Relaxed structures from a DFT study of an O vacancy in a stack of monoclinic HfO2(001) between Ti3AlC(001) electrodes

They can include metastable forms and reference structures, such as a clean host or a free molecule. Learned potentials proposed many of the starting structures, and made any amorphous part.

A periodic cell (Al24C16Hf60O119Ti56, net moment 0.9 μB), relaxed in r2SCAN:
275
Lattice="11.465 0 0 0.1213 11.555 0 -0.1703 -0.0264 27.0617" pbc="T T T"
Al 5.283 0.037 0.009
Ti 5.639 3.127 -0.001
Ti 2.614 6.086 0.033
Al 8.397 8.843 0.023
Al 11.02 0.035 0.053
Al 8.304 3.095 0.231
Al 5.463 5.8 0.212
Al 2.565 8.816 0.178
Ti 1.086 1.583 1.822
Ti 6.899 10.222 1.835
Ti 3.918 1.589 1.851
Ti 1.136 4.425 1.876
Ti 9.737 7.332 1.941
C 2.478 0.128 1.961
C 8.226 0.114 2.039
Ti 6.766 1.523 2.017
C 11.127 3.003 2.044
Ti 3.948 4.417 2.025
Ti 6.924 7.372 1.988
C 5.45 8.773 1.994
C 11.187 8.782 2.042
Ti 9.74 10.206 1.977
Ti 4.064 10.254 2.016
Ti 9.685 1.55 2.059
C 5.394 3.004 2.087
Ti 9.76 4.494 2.139
C 2.558 5.89 2.096
C 8.301 5.894 2.075
Ti 1.087 7.285 2.06
Ti 4.021 7.318 2.137
Ti 1.154 10.236 2.076
Ti 6.855 4.453 2.228
Ti 8.147 0.017 4.119
Al 5.361 0.113 4.111
Al 11.09 0.126 4.097
Ti 2.546 0.23 4.069
Al 2.528 2.993 4.123
Ti 11.251 3.039 4.138
Ti 11.089 8.708 4.145
Al 2.587 8.778 4.114
Al 8.325 8.783 4.14
Ti 5.567 8.864 4.1
Ti 5.301 2.905 4.17
Al 8.272 2.977 4.162
Ti 2.477 5.77 4.168
Al 5.432 5.895 4.162
Al 11.162 5.892 4.169
Ti 8.365 6.004 4.215
Ti 9.685 1.535 6.144
Ti 4.012 7.336 6.111
Ti 1.155 10.226 6.069
C 2.494 0.114 6.164
C 8.233 0.097 6.203
C 11.121 2.998 6.233
Ti 6.868 4.433 6.171
Ti 9.774 4.509 6.236
C 5.461 8.783 6.182
Ti 9.74 10.186 6.241
Ti 4.106 10.293 6.182
Ti 6.742 1.464 6.287
Ti 1.104 1.579 6.281
C 5.415 2.989 6.27
Ti 3.952 4.412 6.256
C 2.562 5.893 6.269
Ti 1.07 7.267 6.274
Ti 6.917 7.371 6.282
C 11.188 8.775 6.272
Ti 3.931 1.562 6.369
Ti 1.139 4.415 6.434
C 8.286 5.898 6.396
Ti 6.94 10.18 6.431
Ti 9.703 7.381 6.452
Al 8.302 2.957 8.026
Al 2.62 8.867 7.952
Al 11.057 0.037 8.135
Al 5.423 5.866 8.071
Al 5.305 0.075 8.334
Ti 8.275 0.264 8.323
Al 2.624 3.049 8.29
Ti 5.371 3.209 8.347
Al 11.107 5.842 8.262
Ti 5.359 8.59 8.264
Ti 2.413 11.524 8.27
Ti 11.102 2.784 8.36
Ti 2.695 6.145 8.398
Ti 11.399 8.927 8.407
Al 8.473 8.947 8.539
Ti 8.304 5.532 8.572
O 3.646 3.183 9.904
O 10.108 5.821 9.904
O 2.479 0.771 9.987
O 5.692 8.262 10.144
O 8.044 0.94 10.176
O 0.219 2.468 10.318
O 5.284 11.509 10.269
O 2.666 6.715 10.4
O 0.109 8.315 10.43
O 7.458 4.738 10.461
Hf 2.057 8.585 10.682
Hf 6.39 6.431 10.848
Hf 9.723 7.643 10.78
Hf 10.907 4.232 10.958
Hf 8.897 10.877 11.036
Hf 0.797 0.752 11.133
Hf 4.049 1.531 11.053
Hf 7.763 2.814 11.12
Hf 3.215 4.926 11.168
Hf 5.523 9.813 11.362
O 5.819 2.479 11.548
O 1.247 4.693 11.674
O 3.599 9.463 11.688
O 10.437 0.08 11.758
O 8.051 7.058 11.779
O 9.615 3.138 12.128
O 5.068 5.377 12.087
O 7.409 10.053 12.243
O 2.654 0.72 12.41
O 1.292 9.87 12.482
O 3.53 3.139 12.553
O 10.508 5.585 12.615
O 8.118 0.959 12.663
O 5.85 7.892 12.667
O 9.806 8.678 12.726
O 0.462 1.723 13.003
O 2.825 6.164 13.032
O 7.394 3.885 13.057
O 5.125 10.925 13.116
Hf 5.428 3.542 13.442
Hf 9.956 1.287 13.503
Hf 0.886 5.721 13.542
Hf 7.738 8.169 13.5
Hf 3.087 10.429 13.494
Hf 9.104 4.6 13.867
Hf 4.525 6.849 13.876
Hf 11.368 9.289 13.87
Hf 6.92 11.528 13.927
Hf 2.227 2.185 13.958
O 5.837 1.756 14.283
O 3.638 8.649 14.303
O 1.333 4.006 14.357
O 8.295 6.429 14.356
O 10.57 11.066 14.368
O 0.819 7.524 14.644
O 9.998 2.913 14.83
O 5.448 5.175 14.817
O 3.107 0.513 14.95
O 7.812 9.819 14.862
O 8.469 0.824 15.212
O 3.894 3.109 15.167
O 10.851 5.404 15.212
O 6.277 7.737 15.203
O 1.657 10.045 15.164
O 1.114 1.884 15.744
O 8.06 4.271 15.705
O 3.483 6.542 15.728
O 10.311 8.844 15.668
O 5.894 11.205 15.785
Hf 4.778 1.426 16.132
Hf 7.14 6.064 16.141
Hf 2.578 8.358 16.104
Hf 0.22 3.722 16.161
Hf 9.447 10.694 16.159
Hf 8.514 2.471 16.521
Hf 3.961 4.732 16.531
Hf 10.835 7.069 16.5
Hf 1.629 0.099 16.578
Hf 6.302 9.37 16.55
O 6.517 2.163 16.907
O 1.963 4.432 16.919
O 4.29 9.072 16.911
O 8.87 6.695 16.996
O 11.208 11.301 16.968
O 1.265 7.325 17.411
O 3.525 0.393 17.542
O 10.397 2.699 17.468
O 5.851 5.031 17.498
O 8.193 9.645 17.521
O 8.81 0.558 17.789
O 4.244 2.855 17.772
O 11.164 5.172 17.812
O 6.608 7.489 17.814
O 2.045 9.78 17.825
O 8.147 3.518 18.346
O 10.496 8.124 18.34
O 1.252 1.128 18.394
O 3.598 5.735 18.396
O 5.929 10.349 18.408
Hf 10.702 0.834 18.749
Hf 6.143 3.159 18.735
Hf 1.59 5.446 18.752
Hf 8.492 7.784 18.793
Hf 3.931 10.076 18.79
Hf 2.996 1.821 19.181
Hf 9.867 4.191 19.166
Hf 5.331 6.473 19.189
Hf 0.746 8.768 19.174
Hf 7.667 11.086 19.182
O 6.627 1.35 19.537
O 2.007 3.601 19.515
O 4.355 8.246 19.552
O 11.36 10.599 19.625
O 9.059 6.044 19.694
O 10.755 2.509 20.036
O 3.891 0.144 20.143
O 1.649 7.098 20.082
O 6.261 4.784 20.159
O 8.568 9.413 20.157
O 4.678 2.744 20.349
O 9.248 0.408 20.372
O 7.01 7.354 20.424
O 0.133 5.03 20.452
O 2.458 9.65 20.536
O 8.774 3.854 20.952
O 4.331 6.17 21.042
O 11.131 8.421 20.995
O 6.623 10.802 21.004
O 1.951 1.486 21.066
Hf 5.52 1.015 21.34
Hf 0.992 3.312 21.347
Hf 7.911 5.664 21.448
Hf 3.391 7.953 21.433
Hf 10.287 10.295 21.409
Hf 9.23 2.051 21.722
Hf 4.84 4.332 21.798
Hf 0.213 6.65 21.809
Hf 7.091 8.999 21.836
Hf 2.455 11.234 21.923
O 2.79 3.948 22.124
O 7.272 1.633 22.228
O 5.08 8.724 22.218
O 0.504 10.896 22.39
O 11.129 2.268 22.501
O 9.722 5.972 22.503
O 2.082 6.862 22.646
O 4.229 0.037 22.782
O 6.669 4.643 22.831
O 9.054 9.232 22.76
O 9.552 0.234 22.946
O 5.023 2.459 22.892
O 7.42 7.2 22.981
O 0.517 4.729 23.142
O 2.835 9.34 23.293
O 8.851 3.15 23.571
O 11.312 7.778 23.598
O 4.421 5.326 23.663
O 6.765 10.089 23.669
O 1.929 0.726 23.866
Hf 2.464 4.883 23.927
Hf -0.078 0.863 23.983
Hf 6.967 2.542 24.085
Hf 9.31 7.393 24.056
Hf 4.788 9.783 24.119
Hf 3.766 1.591 24.325
Hf 10.27 4.333 24.302
Hf 6.135 6.169 24.434
Hf 8.631 10.681 24.374
Hf 1.599 8.154 24.499
O 5.345 7.981 24.878
O 7.61 0.822 24.966
O 11.114 2.623 25.048
O 2.649 3.215 25.021
O 8.205 5.932 24.993
O 2.255 6.414 25.167
O 5.347 2.383 25.307
O 10.54 11.256 25.321
O 9.012 8.867 25.408
O 4.296 11.459 25.414
Al 2.421 3.041 26.945
Ti 5.188 8.497 26.91
Ti 2.538 11.435 26.927
Ti 7.93 0.375 26.994
Ti 10.881 3.033 26.961
Ti 8.021 5.679 26.975
Al 10.91 5.83 26.967
Ti 11.063 8.722 26.997

A periodic cell (Al24C16Hf60O119Ti56, net moment 0.5 μB), relaxed in r2SCAN:
275
Lattice="11.465 0 0 0.1213 11.555 0 -0.1703 -0.0264 27.0617" pbc="T T T"
Al 5.272 0.03 0.006
Al 11.01 0.028 0.046
Ti 5.629 3.116 -0.002
Ti 2.6 6.07 0.033
Al 8.386 8.834 0.016
Al 8.294 3.09 0.223
Al 5.448 5.79 0.206
Al 2.552 8.808 0.17
Ti 1.081 1.578 1.824
Ti 6.881 10.217 1.832
Ti 3.913 1.573 1.855
Ti 1.118 4.422 1.88
Ti 9.731 7.313 1.935
C 2.468 0.117 1.958
C 8.214 0.104 2.025
Ti 6.759 1.519 2.012
Ti 9.678 1.536 2.047
C 11.115 2.993 2.044
Ti 3.933 4.404 2.026
Ti 1.081 7.278 2.049
Ti 6.913 7.363 1.983
C 5.439 8.762 1.989
C 11.176 8.769 2.025
Ti 4.047 10.237 2.007
Ti 9.725 10.192 1.974
C 5.383 2.995 2.087
Ti 9.744 4.479 2.128
C 2.546 5.878 2.1
C 8.288 5.883 2.072
Ti 4.014 7.301 2.122
Ti 1.138 10.23 2.068
Ti 6.836 4.451 2.225
Ti 8.132 0.02 4.103
Al 5.344 0.097 4.113
Al 11.08 0.119 4.088
Ti 2.535 0.21 4.065
Al 2.515 2.985 4.126
Ti 11.232 3.032 4.14
Ti 11.095 8.692 4.125
Al 2.582 8.76 4.112
Ti 5.536 8.843 4.099
Al 8.307 8.764 4.123
Ti 5.292 2.901 4.172
Al 8.261 2.97 4.157
Ti 2.469 5.772 4.175
Al 5.414 5.886 4.174
Al 11.15 5.876 4.175
Ti 8.344 5.972 4.21
Ti 9.678 1.519 6.141
Ti 1.143 10.215 6.055
C 2.483 0.099 6.159
C 8.219 0.089 6.185
C 11.11 2.983 6.239
Ti 6.851 4.418 6.195
Ti 3.997 7.324 6.166
C 5.446 8.766 6.179
C 11.172 8.761 6.243
Ti 9.719 10.169 6.181
Ti 4.068 10.254 6.207
Ti 6.745 1.466 6.284
Ti 1.107 1.582 6.274
C 5.4 2.972 6.269
Ti 3.936 4.398 6.273
Ti 9.741 4.469 6.265
C 2.548 5.881 6.278
Ti 1.078 7.277 6.294
Ti 6.91 7.358 6.296
Ti 3.931 1.533 6.377
Ti 1.11 4.419 6.442
C 8.276 5.881 6.382
Ti 9.712 7.336 6.413
Ti 6.896 10.195 6.37
Al 2.571 8.866 8.043
Al 11.049 0.02 8.083
Al 8.283 2.908 8.069
Al 5.415 5.848 8.122
Al 5.311 0.057 8.339
Ti 8.299 0.158 8.296
Al 2.597 3.046 8.285
Ti 5.352 3.174 8.346
Al 11.104 5.849 8.268
Ti 5.393 8.596 8.263
Ti 2.404 11.541 8.263
Ti 11.111 2.739 8.369
Ti 2.67 6.12 8.42
Al 8.418 8.921 8.421
Ti 11.294 8.941 8.378
Ti 8.293 5.501 8.551
O 3.577 3.177 9.909
O 10.31 5.834 9.95
O 2.469 0.686 10.02
O 5.74 8.266 10.138
O 8.043 0.907 10.154
O 0.246 2.367 10.325
O 11.367 8.509 10.318
O 5.275 11.481 10.281
O 2.577 6.694 10.424
O 7.582 4.818 10.515
Hf 10.945 4.119 10.95
Hf 6.416 6.432 10.891
Hf 1.857 8.495 10.881
Hf 4.044 1.534 11.028
Hf 7.762 2.828 11.094
Hf 8.837 10.911 11.111
Hf 0.833 0.645 11.228
Hf 3.21 4.92 11.186
Hf 10.16 7.35 11.377
Hf 5.436 9.78 11.371
O 5.817 2.501 11.495
O 10.397 0.101 11.739
O 1.235 4.684 11.68
O 8.114 7.224 11.666
O 3.51 9.403 11.7
O 9.611 3.098 12.14
O 5.086 5.375 12.088
O 7.336 10.051 12.242
O 2.705 0.767 12.433
O 3.536 3.168 12.546
O 1.243 10.115 12.462
O 8.099 0.916 12.647
O 10.404 5.584 12.57
O 5.838 7.866 12.648
O 9.703 8.815 12.84
O 0.466 1.677 13.031
O 7.383 3.858 13.05
O 2.851 6.124 13.081
O 5.091 10.89 13.137
Hf 5.414 3.554 13.437
Hf 9.952 1.254 13.514
Hf 0.864 5.873 13.501
Hf 7.716 8.198 13.486
Hf 3.075 10.467 13.52
Hf 9.075 4.56 13.88
Hf 4.527 6.862 13.906
Hf 11.454 9.201 13.873
Hf 6.887 11.521 13.933
Hf 2.218 2.245 13.965
O 5.809 1.75 14.257
O 1.273 4.034 14.303
O 8.241 6.409 14.286
O 3.611 8.655 14.303
O 10.562 11.033 14.336
O 9.994 2.899 14.838
O 5.453 5.172 14.82
O 0.915 7.51 14.832
O 7.788 9.822 14.868
O 3.098 0.534 14.963
O 8.462 0.82 15.196
O 3.89 3.129 15.162
O 10.818 5.449 15.166
O 6.268 7.749 15.198
O 1.658 10.055 15.159
O 8.06 4.273 15.708
O 10.336 8.827 15.653
O 1.135 1.925 15.764
O 3.545 6.577 15.784
O 5.89 11.221 15.794
Hf 4.774 1.438 16.128
Hf 0.225 3.761 16.117
Hf 7.143 6.074 16.127
Hf 2.58 8.365 16.133
Hf 9.474 10.68 16.118
Hf 8.528 2.459 16.524
Hf 3.971 4.741 16.538
Hf 10.867 7.068 16.525
Hf 1.633 0.12 16.575
Hf 6.314 9.379 16.553
O 6.519 2.176 16.891
O 1.964 4.478 16.894
O 4.305 9.106 16.91
O 11.214 11.321 16.947
O 8.874 6.719 16.964
O 3.534 0.406 17.546
O 10.412 2.721 17.463
O 5.867 5.043 17.498
O 1.297 7.335 17.488
O 8.211 9.653 17.514
O 8.819 0.569 17.773
O 4.247 2.866 17.766
O 11.166 5.193 17.791
O 6.612 7.5 17.805
O 2.051 9.795 17.822
O 8.156 3.511 18.345
O 10.506 8.131 18.345
O 1.26 1.122 18.398
O 3.612 5.712 18.423
O 5.944 10.354 18.415
Hf 10.71 0.84 18.737
Hf 6.152 3.164 18.726
Hf 1.6 5.457 18.751
Hf 8.501 7.792 18.778
Hf 3.944 10.083 18.784
Hf 3.004 1.826 19.178
Hf 9.88 4.191 19.151
Hf 5.345 6.479 19.186
Hf 0.765 8.769 19.185
Hf 7.685 11.094 19.171
O 6.632 1.353 19.526
O 2.002 3.596 19.498
O 4.352 8.246 19.541
O 11.358 10.6 19.611
O 9.056 6.043 19.67
O 10.763 2.51 20.032
O 3.897 0.146 20.146
O 1.665 7.094 20.111
O 6.272 4.786 20.154
O 8.579 9.417 20.151
O 4.686 2.747 20.341
O 9.254 0.415 20.362
O 0.137 5.036 20.44
O 7.019 7.361 20.412
O 2.462 9.652 20.53
O 8.788 3.858 20.944
O 11.143 8.423 20.998
O 6.642 10.811 21.003
O 1.961 1.492 21.067
O 4.357 6.182 21.051
Hf 5.531 1.018 21.333
Hf 0.999 3.315 21.335
Hf 7.92 5.666 21.434
Hf 3.399 7.954 21.43
Hf 10.291 10.296 21.397
Hf 9.237 2.055 21.714
Hf 4.852 4.334 21.79
Hf 0.227 6.65 21.81
Hf 7.102 9.004 21.827
Hf 2.468 11.236 21.914
O 2.799 3.958 22.107
O 7.28 1.643 22.221
O 5.09 8.738 22.206
O 0.512 10.902 22.373
O 11.133 2.281 22.502
O 9.73 5.974 22.494
O 2.097 6.865 22.657
O 4.241 0.039 22.779
O 6.68 4.646 22.824
O 9.064 9.231 22.756
O 9.558 0.234 22.936
O 5.028 2.462 22.887
O 7.425 7.202 22.968
O 0.533 4.731 23.128
O 2.842 9.343 23.285
O 8.857 3.15 23.569
O 11.321 7.773 23.602
O 4.43 5.319 23.661
O 6.777 10.085 23.668
O 1.937 0.722 23.857
Hf 2.479 4.88 23.92
Hf -0.07 0.852 23.966
Hf 9.312 7.386 24.047
Hf 6.973 2.543 24.081
Hf 4.797 9.787 24.11
Hf 3.772 1.589 24.319
Hf 10.301 4.307 24.286
Hf 6.139 6.175 24.425
Hf 8.643 10.677 24.37
Hf 1.612 8.148 24.492
O 5.338 7.982 24.868
O 7.62 0.819 24.957
O 11.13 2.605 25.049
O 2.652 3.211 25.016
O 8.185 5.96 25.003
O 2.247 6.401 25.168
O 5.353 2.374 25.303
O 10.564 11.24 25.307
O 9.026 8.86 25.408
O 4.291 11.455 25.41
Al 2.413 3.031 26.945
Ti 5.177 8.489 26.904
Ti 2.531 11.43 26.925
Ti 7.915 0.369 26.986
Ti 10.877 3.02 26.958
Ti 8 5.678 26.973
Al 10.896 5.814 26.955
Ti 11.046 8.713 26.985

A periodic cell (Al24C16Hf60O119Ti56, net moment 0.4 μB), relaxed in r2SCAN:
275
Lattice="11.465 0 0 0.1213 11.555 0 -0.1703 -0.0264 27.0617" pbc="T T T"
Al 5.274 0.031 0.011
Al 11.011 0.028 0.05
Ti 5.629 3.117 0.002
Ti 2.601 6.07 0.037
Al 8.386 8.836 0.02
Al 8.294 3.091 0.227
Al 5.449 5.791 0.21
Al 2.552 8.808 0.175
Ti 1.081 1.578 1.828
Ti 6.882 10.217 1.837
Ti 3.914 1.574 1.859
Ti 1.12 4.421 1.884
Ti 9.731 7.314 1.939
C 2.469 0.118 1.962
C 8.215 0.104 2.03
Ti 6.76 1.52 2.016
C 11.116 2.993 2.048
Ti 3.934 4.405 2.031
Ti 6.914 7.364 1.988
C 5.439 8.762 1.994
C 11.177 8.77 2.029
Ti 4.048 10.238 2.011
Ti 9.726 10.192 1.978
Ti 9.679 1.537 2.051
C 5.383 2.996 2.092
Ti 9.745 4.48 2.133
C 2.547 5.879 2.104
C 8.289 5.884 2.077
Ti 1.082 7.277 2.053
Ti 4.014 7.302 2.127
Ti 1.139 10.23 2.072
Ti 6.837 4.451 2.229
Ti 8.133 0.021 4.108
Al 5.345 0.099 4.119
Al 11.081 0.12 4.092
Ti 2.537 0.21 4.069
Al 2.517 2.985 4.13
Ti 11.232 3.033 4.144
Ti 11.096 8.693 4.128
Al 2.583 8.761 4.116
Ti 5.537 8.844 4.104
Al 8.307 8.766 4.128
Ti 5.295 2.902 4.178
Al 8.262 2.97 4.162
Ti 2.471 5.773 4.179
Al 5.415 5.887 4.179
Al 11.152 5.877 4.179
Ti 8.346 5.972 4.215
Ti 9.679 1.52 6.145
Ti 1.144 10.216 6.059
C 2.484 0.1 6.162
C 8.22 0.09 6.19
C 11.112 2.984 6.242
Ti 6.854 4.418 6.202
Ti 3.997 7.326 6.17
C 5.448 8.767 6.185
C 11.173 8.763 6.247
Ti 9.72 10.17 6.186
Ti 4.07 10.255 6.213
Ti 6.746 1.467 6.292
Ti 1.108 1.581 6.277
C 5.401 2.974 6.275
Ti 3.938 4.4 6.278
Ti 9.743 4.471 6.269
C 2.549 5.882 6.282
Ti 1.078 7.278 6.298
Ti 6.911 7.359 6.302
Ti 3.933 1.535 6.382
Ti 1.112 4.419 6.444
C 8.278 5.882 6.386
Ti 9.713 7.338 6.417
Ti 6.898 10.196 6.378
Al 2.572 8.867 8.047
Al 11.05 0.021 8.086
Al 8.289 2.912 8.074
Al 5.416 5.85 8.124
Al 5.31 0.058 8.346
Ti 8.299 0.162 8.302
Al 2.597 3.046 8.288
Al 11.104 5.85 8.271
Ti 5.395 8.595 8.269
Ti 2.404 11.543 8.267
Ti 11.113 2.741 8.373
Ti 5.349 3.179 8.354
Ti 2.669 6.121 8.424
Al 8.421 8.921 8.428
Ti 11.294 8.94 8.383
Ti 8.303 5.509 8.554
O 3.585 3.18 9.91
O 10.293 5.834 9.947
O 2.469 0.693 10.021
O 5.747 8.265 10.143
O 8.041 0.892 10.164
O 0.248 2.37 10.331
O 11.372 8.503 10.32
O 5.273 11.48 10.287
O 2.578 6.695 10.428
O 7.574 4.805 10.517
Hf 6.418 6.426 10.894
Hf 1.859 8.495 10.886
Hf 4.044 1.535 11.031
Hf 10.941 4.122 10.951
Hf 7.765 2.816 11.102
Hf 8.843 10.897 11.117
Hf 0.833 0.648 11.229
Hf 3.208 4.92 11.19
Hf 10.159 7.351 11.381
Hf 5.436 9.779 11.376
O 5.818 2.498 11.502
O 10.398 0.102 11.742
O 1.231 4.689 11.68
O 8.114 7.212 11.674
O 3.511 9.401 11.705
O 9.612 3.096 12.144
O 5.085 5.372 12.091
O 7.335 10.049 12.246
O 2.707 0.764 12.436
O 3.535 3.167 12.547
O 1.244 10.111 12.467
O 10.402 5.583 12.571
O 8.099 0.916 12.653
O 5.838 7.863 12.652
O 9.701 8.825 12.832
O 0.468 1.674 13.036
O 7.384 3.853 13.055
O 2.85 6.123 13.083
O 5.093 10.881 13.147
Hf 5.414 3.553 13.44
Hf 9.953 1.252 13.518
Hf 0.863 5.872 13.505
Hf 7.714 8.196 13.489
Hf 3.075 10.464 13.524
Hf 9.075 4.559 13.883
Hf 4.527 6.86 13.909
Hf 11.454 9.199 13.875
Hf 6.888 11.52 13.937
Hf 2.218 2.243 13.968
O 5.808 1.747 14.259
O 1.274 4.033 14.305
O 8.244 6.409 14.291
O 3.61 8.653 14.306
O 10.562 11.03 14.339
O 9.994 2.898 14.842
O 5.454 5.171 14.823
O 0.916 7.509 14.835
O 7.789 9.82 14.871
O 3.098 0.532 14.967
O 8.464 0.819 15.201
O 3.891 3.128 15.165
O 10.819 5.448 15.169
O 6.268 7.748 15.201
O 1.658 10.053 15.163
O 8.061 4.272 15.712
O 10.332 8.824 15.652
O 1.135 1.924 15.767
O 3.545 6.576 15.787
O 5.893 11.221 15.799
Hf 4.774 1.437 16.133
Hf 0.226 3.76 16.12
Hf 7.144 6.073 16.13
Hf 2.58 8.363 16.136
Hf 9.474 10.679 16.121
Hf 8.529 2.458 16.527
Hf 3.972 4.74 16.542
Hf 10.867 7.067 16.527
Hf 1.634 0.118 16.578
Hf 6.314 9.378 16.557
O 6.519 2.177 16.893
O 1.965 4.476 16.898
O 4.305 9.106 16.913
O 8.874 6.718 16.969
O 11.214 11.319 16.95
O 10.413 2.72 17.466
O 5.867 5.042 17.501
O 1.297 7.335 17.491
O 8.211 9.653 17.518
O 3.535 0.405 17.55
O 8.819 0.569 17.777
O 4.248 2.866 17.77
O 11.167 5.192 17.794
O 6.612 7.5 17.808
O 2.051 9.795 17.826
O 8.156 3.51 18.349
O 10.507 8.132 18.347
O 1.26 1.122 18.401
O 3.613 5.712 18.426
O 5.944 10.353 18.419
Hf 10.71 0.839 18.74
Hf 6.153 3.164 18.729
Hf 1.6 5.457 18.755
Hf 8.502 7.792 18.781
Hf 3.944 10.083 18.787
Hf 3.005 1.825 19.182
Hf 9.88 4.191 19.154
Hf 5.346 6.478 19.189
Hf 0.765 8.769 19.188
Hf 7.686 11.093 19.174
O 6.632 1.352 19.529
O 2.003 3.596 19.502
O 4.353 8.245 19.545
O 11.359 10.6 19.614
O 9.058 6.043 19.674
O 10.764 2.509 20.036
O 1.665 7.093 20.113
O 3.897 0.146 20.15
O 6.272 4.785 20.158
O 8.579 9.416 20.155
O 4.687 2.747 20.345
O 9.254 0.414 20.366
O 0.137 5.035 20.443
O 7.02 7.36 20.416
O 2.462 9.652 20.535
O 8.789 3.858 20.947
O 11.143 8.423 21.001
O 6.643 10.811 21.006
O 1.962 1.491 21.07
O 4.357 6.181 21.054
Hf 5.532 1.018 21.336
Hf 1.001 3.315 21.338
Hf 7.922 5.666 21.438
Hf 3.4 7.954 21.433
Hf 10.293 10.296 21.4
Hf 9.238 2.055 21.717
Hf 4.853 4.334 21.794
Hf 0.228 6.65 21.813
Hf 7.103 9.004 21.83
Hf 2.469 11.236 21.919
O 2.8 3.958 22.111
O 7.28 1.644 22.224
O 5.091 8.738 22.21
O 0.513 10.903 22.376
O 11.133 2.284 22.506
O 9.731 5.975 22.498
O 2.098 6.865 22.66
O 4.242 0.039 22.782
O 6.681 4.646 22.828
O 9.066 9.232 22.761
O 9.559 0.236 22.94
O 5.029 2.463 22.892
O 7.427 7.203 22.972
O 0.535 4.732 23.132
O 2.844 9.343 23.29
O 8.858 3.151 23.572
O 11.322 7.773 23.604
O 4.431 5.32 23.664
O 6.778 10.085 23.672
O 1.938 0.721 23.861
Hf 2.48 4.882 23.923
Hf -0.069 0.854 23.969
Hf 6.973 2.544 24.084
Hf 9.313 7.388 24.051
Hf 4.799 9.788 24.113
Hf 3.773 1.589 24.323
Hf 10.302 4.306 24.289
Hf 6.14 6.176 24.429
Hf 8.645 10.678 24.374
Hf 1.612 8.148 24.495
O 5.339 7.982 24.873
O 7.622 0.821 24.961
O 2.654 3.212 25.02
O 8.186 5.962 25.008
O 11.13 2.605 25.053
O 2.25 6.403 25.172
O 5.354 2.373 25.308
O 10.566 11.241 25.31
O 9.03 8.861 25.413
O 4.292 11.455 25.414
Al 2.414 3.032 26.949
Ti 5.178 8.491 26.909
Ti 2.533 11.43 26.928
Ti 7.916 0.369 26.99
Ti 10.877 3.022 26.962
Ti 8.001 5.679 26.977
Al 10.898 5.815 26.96
Ti 11.045 8.713 26.988
